Calculated properties

We ran LAK on r2SCAN geometries on a Zn atom (bonded to 4 O; 2.48 Å from the defect) at interstitial H (charge -1; as a hydroxyl; nearest metals Zn at 2.5 Å, Zn at 2.5 Å, Zn at 2.5 Å, Ga at 3.2 Å and Ga at 3.2 Å) in amorphous phase of In-Ga-Zn-O with 1:2:1 cation stoichiometry (remark: such values missed their lab check; a learned potential made the glass; metals trap two of the electrons, and in HSE06 such forms are almost never as stable as charge +1; includes a lasting rearrangement of the glass) and found that its ⁶⁷Zn quadrupole coupling constant (C_Q) is -23.5 MHz.
When gaseous Al(NMe2) (name: (dimethylamido)aluminium) is calculated with r2SCAN-D4//ωB97X-D3(BJ) (remark: this method's mean absolute error is over its lab check's limit), the vertical ionization energy is 8.01 eV.
When a Mg atom (bonded to 3 C, and to Co and Si of the surface) of intact adsorbed MgCp2 on bare CoSi2(111), ending in a Si-Co-Si trilayer (coverage 0.91 per nm²) is calculated with RPBE ΔSCF on r2SCAN+rVV10 geometries (remark: not checked against measurements; partly dissociated, with a bond stretched by over 18%), the core-level Mg 2p3/2 binding-energy shift (relative to Mg bonded to 10 C in gaseous MgCp2, after adding the adsorbate-free surface's work function) is -0.96 eV.
We ran r2SCAN+rVV10 on the reaction HfCp(NMe2)3 → C11H22HfN3* + H* (by C-H scission; HfCp(NMe2)3 = (cyclopentadienyl)tris(dimethylamido)hafnium) at a full inhibitor layer of ethanol (bound by EtOH → C2H5O* + ½ H2; 6.7 per nm²), less one molecule per cell, on W (110), bare (cell footprint 1.48 nm²) (remark: not checked against measurements; a product has no bond to the surface, and might desorb; the inhibitors move aside, over an unknown barrier; the reference layer relaxed to a lower form) and found that its reaction energy with the products still adsorbed, referenced to the separated reactants is 0.33 eV.
We ran PBEsol on r2SCAN+rVV10 geometries on perovskite-structured SrHfO₃ ((001) film, +3% biaxial epitaxial strain, Pnma, apc ≤ bpc) (remark: not checked against measurements) and found that its mean Born effective charge Z*aa of O is -2.73 e, its average Z*bb(O) is -2.73 e and its site-averaged BEC of O along c is -2.76 e.
We ran optB88-vdW//rev-vdW-DF2 on the splitting of surface-bound SiCl into adsorbed chlorine and silicon atoms on Mo(110) (remark: the same calculation in rev-vdW-DF2 missed its lab check; the saddle is mainly another motion than the bond's breaking) and found that its activation energy from the adsorbed reactant is 0.37 eV.
When the band of the symmetric B-Cl stretch of Cl bonded to B and Ru (mixed with the motion of the slab's own bonds; skeletal bend at Ru bonded to B, Cl and 9 Ru; one mode per cell) at the reacting site after the step BCl3 → BCl2* + Cl* on Ru(0001) with no preadsorbed species (cell covering 1.0 square nanometres) is calculated with PBEsol (remark: not checked against measurements; the product may have lower forms), the out-of-plane IR intensity per cell is 2.0 km/mol.
We ran r2SCAN on Ge (Fd-3m) with Sn on 0.781% of the Ge sites (3.4×10²⁰ cm⁻³) (periodic array of neutral dopants, at the undoped r2SCAN lattice, site symmetry -43m) (remark: not checked against measurements) and found that its avg. NN bond length at the Sn atom is 2.583 Å, its magnitude of the Sn off-centring from the lattice site is 0.00 Å and its mean undoped-host bond length at the substitution site is 2.458 Å.